formula; symmetry; case; theory; remark; result
WTiMo₂S₈; Pmm2; point defect Moᵢ×, 24-atom simulation cell; OFR2; doubtful: the cells may differ in a second way, such as a distortion that only some of them made, so their differences needn't come from the stated change; DOS near E_F (about ±0.4 eV) 0.323 states/eV per atom
NbIr₃; Pm-3m; point defect W_Nb, 1/8 substitution; LAK; -; DOS near E_F (about ±0.4 eV) 0.342 states/eV per atom
BaIrIn₂; Cmcm; (001) surface, film 16.1 angstroms in thickness; HSE06; doubtful: it includes the strain energy of another functional's geometry; E_surf 0.78 J/m²
t-lanthanum niobate; -; -; r2SCAN; -; formation enthalpy -3.49 eV atom⁻¹
Te₃As₄; R-3m; point defect P_As (3-fold site), 1/16 substitution; SOGGA; doubtful: it includes the strain energy of another functional's geometry; energy of substitution 0.35 eV
In₆AlP₂As₅; R3m; -; MACE-MPA-0 (machine-learned potential); -; bulk elastic modulus 59 GPa
SrAg₂SeTe; P3m1; (11-20) surface, film 4.5 angstroms in thickness; PBEsol; -; E_surf 0.37 J/m²
Ti2WMoC4; C2/m; -; PBEsol; -; minimum optical phonon frequency ω_min at the Γ point (imaginary modes negative) 133.9 1/cm